First-principles data

Crystal, Symmetry, System, Method, Result
YPdAg4, R3m, -, optB86b-vdW, formation energy -0.30 eV/atom
ZrW2Si2, P4/mbm, in the unit cell of ZrTa2Si2, HSE, density of states within about 0.2 eV of the Fermi level 0.462 states/eV per atom